| Formula | Space group | System | Theory | Result |
|---|---|---|---|---|
| Hf2N (dihafnium nitride) | P-3m1 | (11-20) face, 14.4 Å thin film | r²SCAN | average nearest-neighbour interatomic distance 2.195 angstrom; film thickness (nucleus to nucleus) 12.81 angstrom; smallest interatomic separation 2.066 angstrom |
| Cu4MnSe4 | I-42m | (001) surface, 5.6 Å film | r²SCAN | average nearest-neighbour interatomic distance 2.343 angstrom; film thickness (nucleus to nucleus) 5.028 angstrom; smallest interatomic separation 2.280 angstrom |
| Ag2CrO2(10-10) | P-3m1 | 7.6 Å thin film | r²SCAN | average nearest-neighbour interatomic distance 2.042 angstrom; film thickness (nucleus to nucleus) 6.760 angstrom; smallest interatomic separation 1.882 angstrom |
| BaSr5O6(010) | C2/m | 11.0 Å thin film | HSE | average nearest-neighbour interatomic distance 2.429 angstrom; film thickness (nucleus to nucleus) 9.094 angstrom; smallest interatomic separation 2.403 angstrom |
| Ti4FeNi | - | (110) slab, approximately 8 Å thick, with Cr on the outermost Fe sites | GGA-PBEsol | average nearest-neighbour interatomic distance 2.461 angstrom; separation of the outermost nuclei along the surface normal 6.275 angstrom; separation between a replacement atom and the closest atom in the rest of the thin film 2.465 angstrom |
| Sc4TiIn5 | P4/mmm | (110) surface, 8.8 Å film | r²SCAN | average nearest-neighbour interatomic distance 3.053 angstrom; film thickness (nucleus to nucleus) 6.884 angstrom; smallest interatomic separation 2.851 angstrom |
| BaPt3 | R-3m | (10-10) surface, 3.9 Å film | r²SCAN | average nearest-neighbour interatomic distance 2.681 angstrom; film thickness (nucleus to nucleus) 3.353 angstrom; smallest interatomic separation 2.545 angstrom |
| La3In2 | - | (010) slab, approximately 7 Å thick, with Pb on the outermost In sites | GGA-PBEsol | average nearest-neighbour interatomic distance 3.086 angstrom; separation of the outermost nuclei along the surface normal 6.780 angstrom; separation between a replacement atom and the closest atom in the rest of the thin film 2.973 angstrom |
| Ta2NbP3(10-10) | R32 | 9.9 Å thin film | r²SCAN | average nearest-neighbour interatomic distance 2.491 angstrom; film thickness (nucleus to nucleus) 8.487 angstrom; smallest interatomic separation 2.444 angstrom |
| B2 SmTl(110) | - | 13.7 Å thin film | GGA-PBEsol | average nearest-neighbour interatomic distance 3.325 angstrom; film thickness (nucleus to nucleus) 10.96 angstrom; smallest interatomic separation 3.306 angstrom |
| MgZn3O4 | I4/mmm | (100) surface, 10.6 Å film | HSE | average nearest-neighbour interatomic distance 2.110 angstrom; film thickness (nucleus to nucleus) 8.571 angstrom; smallest interatomic separation 2.070 angstrom |
| Mg2C3 | Pnnm | (001) surface, 3.7 Å film | HSE | average nearest-neighbour interatomic distance 1.617 angstrom; film thickness (nucleus to nucleus) 1.757 angstrom; smallest interatomic separation 1.314 angstrom |
| RbAlS2(110) | Ama2 | 5.2 Å thin film | r²SCAN | average nearest-neighbour interatomic distance 2.405 angstrom; film thickness (nucleus to nucleus) 4.301 angstrom; smallest interatomic separation 2.077 angstrom |
| In6GaBi2(100) | C2/m | 9.2 Å thin film | r²SCAN | average nearest-neighbour interatomic distance 3.033 angstrom; film thickness (nucleus to nucleus) 7.625 angstrom; smallest interatomic separation 2.896 angstrom |
| TaWGe2Si2(110) | P4/mmm | 6.9 Å thin film | r²SCAN | average nearest-neighbour interatomic distance 2.583 angstrom; film thickness (nucleus to nucleus) 4.908 angstrom; smallest interatomic separation 2.445 angstrom |
| Nb4VGa3 | I4/mcm | (101) surface, 4.4 Å film | r²SCAN | average nearest-neighbour interatomic distance 2.571 angstrom; film thickness (nucleus to nucleus) 3.170 angstrom; smallest interatomic separation 1.968 angstrom |